First-principles data

When the C_Si-Sb_Si complex in silicon (Si) (charge 0, spin 1/2, about C3v symmetry, nucleus: Si with 3 Si at 2.34 Å and 1 Sb at 2.57 Å, 4.32 Å from the atom with the most spin, mean of 3 alike) is calculated with DD-PBE0 on HSE06 geometries (remark: the isotropic part lacks core polarization), the isotropic ²⁹Si hyperfine coupling a is -7.82 MHz and the axial ²⁹Si hyperfine coupling b (A∥ = a + 2b) is -3.96 MHz.
We ran RPBE + transition-state theory with r2SCAN vibrations on the Si adatom on Ru/Si-terminated Pnma Ru2Si(010) (bulk-truncated surface) (remark: the same calculation in r2SCAN missed its lab check on pure metals' adatoms; this ideal face wouldn't be stable in equilibrium) and found that its log10 of the defect's own diffusion coefficient in cm²/s at 300 °C (across [100]) is -13.9.